Simulation summary

1. La4As3O4(0 1 0) (No. 38), top layer La4As3O4, then La4As3O4: r²SCAN change in distance of the outermost La atoms from the slab midplane on relaxation -0.14 Å
2. Bi2S6O21(0 0 1) (No. 2), top layer O, then O and S: r²SCAN change in distance of the outermost O atoms from the slab midplane on relaxation -0.03 Å
3. europium gold antimonide (EuAuSb) (No. 194), (0001) face, top layer a half-occupied layer of Eu, then AuSb: r2SCAN+rVV10 change in distance of the outermost Eu atoms from the slab midplane on relaxation -0.38 Å
4. barium strontium oxide (BaSr2O3) (No. 71), (0 0 1) face, top layer a half-occupied layer of BaO, then Sr: r²SCAN change in distance of the outermost Ba atoms from the slab midplane on relaxation -0.11 Å, change in distance of the outermost O atoms from the slab midplane on relaxation -0.34 Å
5. CuAu-ordered Ga2SbAs(1 1 2) (No. 115), top layer Ga2SbAs, then Ga2SbAs: r2SCAN+rVV10 change in distance of the outermost Ga atoms from the slab midplane on relaxation -0.48 Å, change in distance of the outermost Sb atoms from the slab midplane on relaxation 0.37 Å, change in distance of the outermost As atoms from the slab midplane on relaxation 0.13 Å
6. hafnium zirconium nitride (HfZr4N5) (No. 87), (3 1 0) face, top layer HfZr4N5, then HfZr4N5: r²SCAN change in distance of the outermost N atoms from the slab midplane on relaxation 0.07 Å, change in distance of the outermost Zr atoms from the slab midplane on relaxation -0.12 Å, change in distance of the outermost Hf atoms from the slab midplane on relaxation -0.13 Å
7. zinc nickel oxide (ZnNi4O8) (No. 166), (0001) face, top layer a half-occupied layer of Zn, then 4 O: r²SCAN change in distance of the outermost Zn atoms from the slab midplane on relaxation -0.26 Å
8. Ba5Mg2 (Ibam), (021) surface, ending in Ba over Ba and BaMg2: r²SCAN change in distance of the outermost Ba atoms from the slab midplane on relaxation -0.22 Å
9. eta-AuSn4(0 1 0) (No. 68), top layer 2 Sn, then Au: r²SCAN change in distance of the outermost Sn atoms from the slab midplane on relaxation -0.11 Å
10. Sr5Si3 (I4/mcm), (001) surface, ending in half a plane of Si over 2 Sr: r²SCAN change in distance of the outermost Si atoms from the slab midplane on relaxation -0.75 Å
11. CuAl2-type Zr2Rh(1 0 1), top layer Zr, then Rh: r²SCAN change in distance of the outermost Zr atoms from the slab midplane on relaxation -0.12 Å
12. Y5Rh4Ir intermetallic (No. 123), (0 0 1) face, top layer a half-occupied layer of Y, then Rh, Y, Rh, Y and Ir: r²SCAN change in distance of the outermost Y atoms from the slab midplane on relaxation -0.24 Å